First-principles data

crystal, symmetry, system, theory, result
CaGe₂Se₄Sr, "P2/m, no. 10", (001) in-plane biaxial strain of -2.4%, optB88-vdW, cell volume per atom 25.3 A^3/atom
Co-Ag compound Co₄Ag, "Immm, no. 71", -, EAM (force field), maximum phonon frequency at Γ (simulation cell) 285.2 cm^-1
zirconium ruthenium iodide ZrRuI₆, "P31m, no. 157", -, rVV10, cell volume per atom 36.0 A^3/atom
AuBeCuSe₄Si, "I4̄, no. 82", -, PBEsol+U, cell volume per atom 20.6 A^3/atom
Sc-Zr-Ti-Cu compound Sc₂ZrTiCu₈, "I4/mmm, no. 139", fixed Sc₂ZrTiAg₈ cell, DFT (PBEsol), lowest optical phonon frequency at Γ (imaginary shown as negative) 31.95 cm^-1
Sc-Ru-Ir compound Sc₂RuIr, "Fm3̄m, no. 225", -, PET-OMAD-S (machine-learned potential), longitudinal acoustic velocity (polycrystalline average) 4.993 km/s; polycrystalline transverse sound velocity 2.665 km/s; elastic Debye temperature θ_D 351.9 K
MgAuZn, Pm, -, HSE06 hybrid DFT, N(E) within ~0.2 eV of E_F 0.257 states/eV per atom
VMo, P4/nmm, -, revTPSS, N(E) within ~0.2 eV of E_F 0.724 states/eV per atom; ⟨v_F⟩ 5.710 10⁵ m/s